Ba3CeFe2O8 [P-3m1] was studied in r2SCAN+U shifted to the HSE06 gap, where its n_o(589 nm) equals 1.99 and its refractive index at 589 nm for light polarized along c equals 2.14.

Cs2CePr2Se6 [C2/m] was studied in HSE06 (remark: 4f levels left out), where its calculated smallest direct gap equals 2.14 eV.

Within r2SCAN, Ti3Ta3Sn2 [Pmm2] is found to have an E_f of -0.2 eV atom⁻¹.

Within r2SCAN, V5Ru3 [Cmmm] is found to have an elastic stiffness C44 of 152 GPa, an elastic stiffness C55 of 94.5 GPa and an elastic stiffness C66 of 98.3 GPa.

Y3Ru [Cmcm] was studied in r2SCAN, where its R(450 nm) equals 53 %, its R(550 nm) equals 51 %, its R(633 nm) equals 53 % and its R(650 nm) equals 53 %.

La6GeSe2S3 [C2/m] was studied in r2SCAN+rVV10, where its average Bader charge of La equals 1.58 e, its average Bader charge of Ge equals -1.89 e, its average Bader charge of Se equals -1.46 e and its average Bader charge of S equals -1.55 e.

Within r2SCAN, V5Ru6Zn [Cmmm] is found to have a number of 3d electrons per vanadium atom in filled states of 3.8, a centroid of the occupied V 3d PDOS (E_F = 0) of -2.83 eV, a number of 4d electrons per ruthenium atom in filled states of 7.4, a centroid of the occupied Ru 4d PDOS (E_F = 0) of -3.40 eV, a number of 3d electrons per zinc atom in filled states of 9.9 and a centroid of the occupied Zn 3d PDOS (E_F = 0) of -7.47 eV.

Pd5Pt2Zn4 [C2/m] was studied in r2SCAN, where its interband part of Im ε(ω) at a photon energy of 3 eV equals 10 and its interband part of Im ε(ω) at a photon energy of 5 eV equals 5.7.

Nb2FeCoIr2Zn2 [P-4m2] was studied in r2SCAN, where its electronic density of states N(E_F) with SO coupling equals 0.51 per eV per atom and its cohesive energy including spin-orbit coupling equals 5.05 eV atom⁻¹.

Within r2SCAN, V6CrMn2 [C2/m] is found to have a resistivity–mean free path product along the worst axis of 19.2 ×10⁻¹⁶ Ω m².

Within r2SCAN+U, AlTiV2O6 [R3] is found to have a ratio of bulk to shear moduli (K/G) of 2.41, a compressional wave velocity of 8.60 km/s, a speed of sound (transverse waves) of 4.45 km/s, an average speed of sound of 4.98 km/s, a Debye temperature of 691 K and a κ_L,min of 2.1 W m⁻¹ K⁻¹.

RaGa2Po4 [I422] was studied in r2SCAN+rVV10, where its energy separation between the two highest valence bands equals 0.16 eV.